Computed values

| Formula | Case | Functional | Remark | Activation barrier, largest rise from a minimum to a saddle [eV] | E$_{TS}$ − E(separated reactants) [eV] |
|---|---|---|---|---|---|
| α-cristobalite SiO$_2$(101) with 4.9 Q3 silanols (single Si-OH) per nm² | reaction O-SiH(NMe2)2* + NH3 → O-SiH(NH2)(NMe2)* + HNMe2 (co-reactant's ligand exchange; following O-H* + SiH(NMe2)3 → O-SiH(NMe2)2* + HNMe2; the grafted Si is bonded to one O of the surface), surface cell area 1.63 nm² | HSE06-D3(BJ)//r2SCAN+rVV10 | r2SCAN+rVV10 missed its lab check on barriers; a higher saddle may lie on the way; the saddle covers only a later part of the step; the saddle may be that of another motion | 0.71 | 0.01 |